Simulation summary

According to DFT (r2SCAN), Mn4ZrYGe4 in P4/mmm has a modulus of rigidity of 49 GPa and a modulus of elasticity in tension of 125 GPa. At the an optimally tuned hybrid with spin-orbit coupling level, HfCu2Se3 in C2/m shows a theoretical E_g of 1.44 eV. At the DFT (r2SCAN) level, Li2BrCl in P4/mmm shows an atomic volume of 18.7 Å³/atom. According to r2SCAN (on a learned potential's structures, which DFT didn't relax again where its forces were small, with any size correction from that potential's own relaxations), AgPN2 in I-42d has a copper interstitial migration energy along the most favorable pathway of 0.412 eV. According to hybrid DFT (HSE06), ZnCd3S4 in P-43m has a theoretical direct gap E_g^dir of 2.38 eV and a theoretical band-gap energy (incl. SOC) of 2.35 eV. According to derived from HSE06, and from the study of doping limits (r2SCAN, against HSE06's band edges), CaO in F-43m has a Fermi energy range ΔE_F between the two doping limits of 6.09 eV. At the DFT (r2SCAN) level, Sc5AsTe5 in Cm shows an incompressibility of 56 GPa. According to DFT (r2SCAN), Zr8Hf7CoO32 in I-42m (remark: the magnetic order is undecided) has a net magnetization of 0.10 Bohr magnetons per atom. According to DFT (r2SCAN), Ag4SnSe5 in I4/m has a net magnetization of 0.00 Bohr magnetons per atom. According to DFT (r2SCAN), CuSc3N in Imma has an E_f of -1.00 eV/atom. According to DFT (r2SCAN), IrMg3 in P63/mmc has a net magnetization of 0.00 Bohr magnetons per atom. At the DFT (r2SCAN) level, O1-TiLiS2 shows a ρ of 3.06 g cm⁻³, a decomposition energy (negative if stable) of -31 meV/atom, a cohesive energy of 4.68 eV/atom and a DOS at the Fermi level of 0.31 per eV per atom. At the the study of a defect (r2SCAN, against HSE06's band edges) level, Si-site Pd (Pd_Si) in 4H-SiC shows a defect formation energy E_f (E_F at midgap, most favorable chemical potentials) of 5.70 eV and a ΔH_f of the defect at E_F = E_VBM + E_g/2 on its energetically preferred site, in its most favorable growth limit of 5.70 eV. At the r2SCAN+rVV10, against HSE06's band edges level, Se-site P (P_Se) in SnK2Se2 in P21/c shows a defect acceptor level above the valence band edge of 1.19 eV and a deepest defect transition level, from the nearer of the VBM and CBM of 0.52 eV. At the DFT (r2SCAN) level, rock-salt YP shows a ρ of 4.34 g cm⁻³, a cohesive energy of 5.62 eV/atom and a DOS at the Fermi level of 0.073 per eV per atom. Experimentally, it has a density of 4.32 g/cm³ (X-ray) and a cohesive energy of 1051 kJ/mol (heats of formation). According to DFT (r2SCAN), GaBe2Ti2 in Cmmm has an atomic volume of 12.8 Å³/atom. At the r2SCAN+rVV10 level, Pd4La3(02-21) in R-3 shows a work function of 2.79 eV. According to DFT (r2SCAN), Be12W(101) in I4/mmm has a r2SCAN-calculated energy of nondissociative adsorption of H2 of -0.14 eV. At the DFT (r2SCAN) level, Sc3SiTe2 in P-3m1 shows an atomic volume of 24.0 Å³/atom. According to DFT (r2SCAN), Ga3PdSm2(11-2) in Cm has a surface energy γ of 1.10 J m-2. According to r2SCAN+rVV10, HgAg5(010) in Cmmm has a surface energy γ of 1.11 J m-2. At the DFT (r2SCAN) level, HgRh2Mg3 in P4/mmm shows an E_f of -0.43 eV/atom. At the DFT (r2SCAN) level, CuCd2AlSeS3 in Cm shows an incompressibility of 68 GPa. According to DFT (r2SCAN), RhNb2Hf2 in I4/mmm has an atomic volume of 18.2 Å³/atom.